Q: What does r²SCAN+rVV10 give for ScPd3(100)/Sb2Se3(100)?
A: The d_min (film–substrate) is 2.47 Å and the dipole-induced potential shift at the interface is 0.06 eV.

Q: What does r²SCAN+rVV10 give for P63mc AlN(10-10) on P42/mnm RuO2(110) (remark: this method missed its lab check)?
A: The total (electronic + ionic) dielectric constant of the film's bulk phase along the interface normal is 7.74 and the clamped-ion bulk permittivity of the film material in the film thickness direction is 4.19.

Q: What does r²SCAN+rVV10 with HSE06 band edges give for CaO(100)/GeAsSe(001)?
A: The band offset VBM(CaO) − VBM(GeAsSe) is 0.35 eV and the band offset CBM(CaO) − CBM(GeAsSe) is 3.39 eV.

Task: estimate the r²SCAN+rVV10 with HSE06 band edges result for MgF2(100)/LaOBr(001).
Answer: band offset VBM(MgF2) − VBM(LaOBr) -3.47 eV and band offset CBM(MgF2) − CBM(LaOBr) 1.13 eV

Task: estimate the r²SCAN+rVV10 result for BL MoSSe.
Answer: normal stiffness K_n 73.0 GPa/nm, shear stiffness K_s 23.8 GPa/nm and van der Waals gap (nucleus to nucleus) 3.182 Å

Q: What does r²SCAN+rVV10 give for cubic ZnS(110)/CuCl(110)?
A: The interface separation work (W_sep) is 0.87 J/m², the closest approach of atoms across the junction is 2.18 Å and the dipole-induced energy shift at the interface is -0.05 eV.

Task: estimate the r²SCAN+rVV10 result for Pd2B(110)/AlGaAs2(100) [zincblende (110)] (remark: this method failed a lab check: work of separation).
Answer: interface separation energy 1.60 J/m²

Q: What does r²SCAN with HSE06 band edges give for Mg2La in contact with InP(110) (remark: this method failed its lab check)?
A: The electron injection barrier is 0.08 eV and the hole injection barrier is 1.25 eV.